Computed values

| formula | space group | functional | result |
|---|---|---|---|
| CsSrTmBr6 | P312 | r²SCAN+rVV10 shifted to the HSE06 gap | refractive index at long wavelengths 1.68; electronic permittivity 2.84; refractive index at 589 nm 1.71; birefringence at long wavelengths 0.007; birefringence at 589 nm 0.008; Abbe number 34 |
| Mg$_4$Zn$_3$Sb$_2$O$_{12}$ | C2/c | r2SCAN | hole mass (at 5° from a) 2.9 m_e; hole mass (along b) 3.1 m_e; hole mass (at 5° from the normal to the ab plane) 27 m_e |